First-principles data

At the SCAN0 level, Zr₂Pt₂GaSb (space group I4̄2d, #122) (at 2 GPa) shows a calculated smallest direct gap of 2.279 eV.